DFT results

* FeBr2, sheet, +2% biaxial strain in its plane: DFT (PBEsol) work function 5.19 eV
* TiSe₂ (titanium diselenide), nanosheet, constrained to the TiS₂ lattice: DFT (PBE) work function 5.24 eV
* Nb₃Se₄, nanosheet: WC work function 5.21 eV
* FeS (iron(II) sulfide), nanosheet: DFT (PBE) work function 4.85 eV
* C (carbon), nanosheet, biaxial in-plane strain ε = +0.5%: TPSS work function 4.18 eV
* WSO6, sheet: PBE+U (remark: doubtful) work function 9.18 eV
* TiSnTaSe6, sheet, on the lattice of TiSnTaS6: DFT (r2SCAN) work function 5.08 eV
* ZrVSe3Te, sheet: hybrid DFT (HSE06) (remark: doubtful: this k-mesh is coarse for a metal) work function 5.58 eV
* MoReTe4, sheet: DFT (r2SCAN) work function 4.49 eV
* PtTaS₄, nanosheet, biaxial in-plane strain ε = +4.5%: DFT (PBE) work function 5.41 eV
* HfZrSe2Te2, sheet: DFT (PBE) work function 4.81 eV
* ZrMoS4, sheet: DFT (PBEsol) work function 6.16 eV
* MoTaS₂Se₂, nanosheet: DFT (PBE) work function 5.59 eV
* HfSTe, nanosheet: DFT (PBE) work function 4.91 eV
* CrNiS₂Br₂, nanosheet: AM05 work function 5.42 eV
* VOBr (vanadium(III) oxybromide), nanosheet, biaxial in-plane strain ε = +0.75%: DFT (PBEsol) work function 4.99 eV
* TiSeTe, nanosheet, uniaxial strain ε_xx = -1%, x ∥ shortest lattice vector: DFT (PBE) (remark: doubtful) work function 5.02 eV
* Ge₂WCrTe₆, nanosheet, biaxial in-plane strain ε = +4.8%: PW91 (remark: doubtful) work function 4.69 eV
* SnZrS₂Se₂, nanosheet: DFT-LDA work function 6.34 eV
* Cr₃Se₄, nanosheet, uniaxial strain ε_xx = -1%, x ∥ shortest lattice vector: DFT (PBEsol) work function 5.10 eV
* TaAlSe₂Te₂, nanosheet, uniaxial strain ε_xx = +1.5%, x ∥ shortest lattice vector: DFT (PBEsol) (remark: doubtful) work function 4.89 eV
* CrSbS₃ (chromium antimony trisulfide), nanosheet, biaxial in-plane strain ε = +2.4%: HSE03 (remark: doubtful: this k-mesh is coarse for a metal) work function 5.22 eV
* TaTe₂ (tantalum ditelluride), nanosheet: DFT (PBE) work function 4.39 eV
* SnZrSe₄, nanosheet, biaxial in-plane strain ε = +6%: DFT (PBE) work function 6.15 eV
* Sn₂HfSTe₄Se, nanosheet: revPBE (remark: doubtful) work function 5.01 eV
* FeSe (iron selenide), nanosheet: MS2 (remark: doubtful) work function 4.48 eV
* NiCoO₄, nanosheet, uniaxial strain ε_xx = -2%, x ∥ shortest lattice vector: DFT (PBE) work function 7.69 eV
* PtNbS₄, nanosheet, biaxial in-plane strain ε = +4.8%: vdW-DF-C09 work function 5.51 eV
* SbVSe₄, nanosheet, uniaxial strain of +1.6% in the sheet plane, transverse to the shortest primitive vector, no Poisson relaxation: DFT-LDA work function 5.39 eV
* NbW2S6, sheet: DFT (PBEsol) work function 5.79 eV
* ZrWS₄, nanosheet: DFT (PBE) work function 5.40 eV
* Cu₂SeTe, nanosheet: DFT (PBEsol) (remark: doubtful) work function 5.55 eV